Ti4NiZn (P4/mmm) by r2SCAN → resistivity at 300 K 46.0 μΩ cm
tungsten (Pm-3n) by r2SCAN → resistivity at 300 K 13.0 μΩ cm [lab value: resistivity = 200 μΩ cm (β-W (A15), metastable phase stabilised by small amounts of oxygen)]
MgPdBi (F-43m) by r2SCAN → resistivity at 300 K 11.0 μΩ cm
CaBe13 (Fm-3c) by r2SCAN → resistivity at 300 K 16.0 μΩ cm
CuAl (Pnma) by r2SCAN → resistivity at 300 K 6.2 μΩ cm [lab value: CuAl (body-centered orthorhombic): resistivity = 11.4 μΩ cm]
YIr3B2 (P6/mmm) by r2SCAN → resistivity at 300 K 49.0 μΩ cm
BaMnCuAs2 (I-4m2) by PBEsol → resistivity at 300 K 44.0 μΩ cm
ErMgSn (I4/mmm) by r2SCAN → resistivity at 300 K 24.0 μΩ cm
L12 ScPt3 by PBEsol with spin–orbit coupling → resistivity at 300 K 17.0 μΩ cm
Ni8Pd (I4/mmm) by PBEsol → resistivity at 300 K 2.1 μΩ cm
LaMg2Pd (Cmcm) by r2SCAN → resistivity at 300 K 42.0 μΩ cm
Ti3GeN (Cmcm) by r2SCAN → resistivity at 300 K 31.0 μΩ cm